Calculated properties

crystal  space group  functional  result
PrB2C2  P4/mbm  PBEsol, quasi-harmonic to first order  PBEsol mean coefficient of linear thermal expansion (CLTE) between 300 and 1000 K 7.0 10⁻⁶/K; average linear thermal expansion coefficient at 300 K (PBEsol) 5.6 10⁻⁶/K; PBEsol Grüneisen parameter γ at 300 K 1.19
CsCl-type MgEr  -  PBEsol, quasi-harmonic to first order  PBEsol mean coefficient of linear thermal expansion (CLTE) between 300 and 1000 K 15.4 10⁻⁶/K; average linear thermal expansion coefficient at 300 K (PBEsol) 14.7 10⁻⁶/K; PBEsol Grüneisen parameter γ at 300 K 1.24; (∂P/∂T)_V at 300 K from PBEsol 1.96 MPa/K
Co4GdB4  P4_2/nmc  PBEsol, quasi-harmonic to first order  PBEsol mean coefficient of linear thermal expansion (CLTE) between 300 and 1000 K 7.8 10⁻⁶/K; average linear thermal expansion coefficient at 300 K (PBEsol) 6.3 10⁻⁶/K; PBEsol Grüneisen parameter γ at 300 K 1.33; (∂P/∂T)_V at 300 K from PBEsol 4.60 MPa/K
Ga13Nb5  Cmmm  PBEsol, quasi-harmonic to first order  PBEsol mean coefficient of linear thermal expansion (CLTE) between 300 and 1000 K 11.2 10⁻⁶/K; average linear thermal expansion coefficient at 300 K (PBEsol) 10.7 10⁻⁶/K; PBEsol Grüneisen parameter γ at 300 K 1.73; (∂P/∂T)_V at 300 K from PBEsol 4.34 MPa/K
Ga3ZnTm2  P3m1  PBEsol, quasi-harmonic to first order  PBEsol mean coefficient of linear thermal expansion (CLTE) between 300 and 1000 K 15.7 10⁻⁶/K; average linear thermal expansion coefficient at 300 K (PBEsol) 15.2 10⁻⁶/K; PBEsol Grüneisen parameter γ at 300 K 1.76; (∂P/∂T)_V at 300 K from PBEsol 3.78 MPa/K
Sm2SbN  P4/nmm  PBEsol, quasi-harmonic to first order  PBEsol mean coefficient of linear thermal expansion (CLTE) between 300 and 1000 K 9.7 10⁻⁶/K; average linear thermal expansion coefficient at 300 K (PBEsol) 9.3 10⁻⁶/K; PBEsol Grüneisen parameter γ at 300 K 1.29
HoSb  Fm-3m  PBEsol, quasi-harmonic to first order  PBEsol mean coefficient of linear thermal expansion (CLTE) between 300 and 1000 K 10.3 10⁻⁶/K; average linear thermal expansion coefficient at 300 K (PBEsol) 10.1 10⁻⁶/K; PBEsol Grüneisen parameter γ at 300 K 1.40; (∂P/∂T)_V at 300 K from PBEsol 2.02 MPa/K
Pt3Ca2Si5  Ibam  PBEsol, quasi-harmonic to first order  PBEsol mean coefficient of linear thermal expansion (CLTE) between 300 and 1000 K 10.9 10⁻⁶/K; average linear thermal expansion coefficient at 300 K (PBEsol) 10.1 10⁻⁶/K; PBEsol Grüneisen parameter γ at 300 K 1.76; (∂P/∂T)_V at 300 K from PBEsol 3.91 MPa/K
RhAs  Pnma  PBEsol, quasi-harmonic to first order  PBEsol mean coefficient of linear thermal expansion (CLTE) between 300 and 1000 K 10.8 10⁻⁶/K; average linear thermal expansion coefficient at 300 K (PBEsol) 10.3 10⁻⁶/K; PBEsol Grüneisen parameter γ at 300 K 2.11
Cu3PdN  Pm-3m  PBEsol, quasi-harmonic to first order  PBEsol mean coefficient of linear thermal expansion (CLTE) between 300 and 1000 K 12.0 10⁻⁶/K; average linear thermal expansion coefficient at 300 K (PBEsol) 10.8 10⁻⁶/K; PBEsol Grüneisen parameter γ at 300 K 1.87
CuZr2S4  Fd-3m  PBEsol, quasi-harmonic to first order  PBEsol mean coefficient of linear thermal expansion (CLTE) between 300 and 1000 K 8.8 10⁻⁶/K; average linear thermal expansion coefficient at 300 K (PBEsol) 7.9 10⁻⁶/K; PBEsol Grüneisen parameter γ at 300 K 1.22; (∂P/∂T)_V at 300 K from PBEsol 2.36 MPa/K
AlZr5Sb3  P6_3/mcm  PBEsol, quasi-harmonic to first order  PBEsol mean coefficient of linear thermal expansion (CLTE) between 300 and 1000 K 9.4 10⁻⁶/K; average linear thermal expansion coefficient at 300 K (PBEsol) 9.0 10⁻⁶/K; PBEsol Grüneisen parameter γ at 300 K 1.70; (∂P/∂T)_V at 300 K from PBEsol 3.24 MPa/K
Cu4Pr2CaP4  P-3m1  PBEsol, quasi-harmonic to first order  PBEsol mean coefficient of linear thermal expansion (CLTE) between 300 and 1000 K 12.1 10⁻⁶/K; average linear thermal expansion coefficient at 300 K (PBEsol) 11.5 10⁻⁶/K; PBEsol Grüneisen parameter γ at 300 K 1.54; (∂P/∂T)_V at 300 K from PBEsol 3.27 MPa/K
Sc3P2  Pnma  PBEsol, quasi-harmonic to first order  PBEsol mean coefficient of linear thermal expansion (CLTE) between 300 and 1000 K 10.7 10⁻⁶/K; average linear thermal expansion coefficient at 300 K (PBEsol) 9.7 10⁻⁶/K; PBEsol Grüneisen parameter γ at 300 K 1.41; (∂P/∂T)_V at 300 K from PBEsol 2.91 MPa/K
Zr3SrN4  R-3m  PBEsol, quasi-harmonic to first order  PBEsol mean coefficient of linear thermal expansion (CLTE) between 300 and 1000 K 8.8 10⁻⁶/K; average linear thermal expansion coefficient at 300 K (PBEsol) 7.6 10⁻⁶/K; PBEsol Grüneisen parameter γ at 300 K 1.79
PrPdP  P63/mmc  PBEsol, quasi-harmonic to first order  PBEsol mean coefficient of linear thermal expansion (CLTE) between 300 and 1000 K 10.2 10⁻⁶/K; average linear thermal expansion coefficient at 300 K (PBEsol) 9.7 10⁻⁶/K; PBEsol Grüneisen parameter γ at 300 K 1.68; (∂P/∂T)_V at 300 K from PBEsol 3.30 MPa/K
Al6Au2Ba2Si3  I4mm  PBEsol, quasi-harmonic to first order  PBEsol mean coefficient of linear thermal expansion (CLTE) between 300 and 1000 K 14.5 10⁻⁶/K; average linear thermal expansion coefficient at 300 K (PBEsol) 13.6 10⁻⁶/K; PBEsol Grüneisen parameter γ at 300 K 1.63; (∂P/∂T)_V at 300 K from PBEsol 3.09 MPa/K
Re2Lu5C7  Cmmm  PBEsol, quasi-harmonic to first order  PBEsol mean coefficient of linear thermal expansion (CLTE) between 300 and 1000 K 7.0 10⁻⁶/K; average linear thermal expansion coefficient at 300 K (PBEsol) 6.1 10⁻⁶/K; PBEsol Grüneisen parameter γ at 300 K 1.32; (∂P/∂T)_V at 300 K from PBEsol 3.21 MPa/K
Rh3La2Si5  Ibam  PBEsol, quasi-harmonic to first order  PBEsol mean coefficient of linear thermal expansion (CLTE) between 300 and 1000 K 8.6 10⁻⁶/K; average linear thermal expansion coefficient at 300 K (PBEsol) 7.9 10⁻⁶/K; PBEsol Grüneisen parameter γ at 300 K 1.54; (∂P/∂T)_V at 300 K from PBEsol 3.43 MPa/K
Ru3Y2Ge5  Ibam  PBEsol, quasi-harmonic to first order  PBEsol mean coefficient of linear thermal expansion (CLTE) between 300 and 1000 K 10.0 10⁻⁶/K; average linear thermal expansion coefficient at 300 K (PBEsol) 9.5 10⁻⁶/K; PBEsol Grüneisen parameter γ at 300 K 1.86; (∂P/∂T)_V at 300 K from PBEsol 4.22 MPa/K
RhSmP  I4_1md  PBEsol, quasi-harmonic to first order  PBEsol mean coefficient of linear thermal expansion (CLTE) between 300 and 1000 K 8.5 10⁻⁶/K; average linear thermal expansion coefficient at 300 K (PBEsol) 7.9 10⁻⁶/K; PBEsol Grüneisen parameter γ at 300 K 1.56
Mg2Rh5GaB2  P4/mbm  PBEsol, quasi-harmonic to first order  PBEsol mean coefficient of linear thermal expansion (CLTE) between 300 and 1000 K 10.0 10⁻⁶/K; average linear thermal expansion coefficient at 300 K (PBEsol) 9.1 10⁻⁶/K; PBEsol Grüneisen parameter γ at 300 K 1.86; (∂P/∂T)_V at 300 K from PBEsol 5.37 MPa/K
Y5S4  R-3m  PBEsol, quasi-harmonic to first order  PBEsol mean coefficient of linear thermal expansion (CLTE) between 300 and 1000 K 12.3 10⁻⁶/K; average linear thermal expansion coefficient at 300 K (PBEsol) 11.5 10⁻⁶/K; PBEsol Grüneisen parameter γ at 300 K 1.65
SnNb3H  Ama2  PBEsol, quasi-harmonic to first order  PBEsol mean coefficient of linear thermal expansion (CLTE) between 300 and 1000 K 7.7 10⁻⁶/K; average linear thermal expansion coefficient at 300 K (PBEsol) 6.9 10⁻⁶/K; PBEsol Grüneisen parameter γ at 300 K 1.68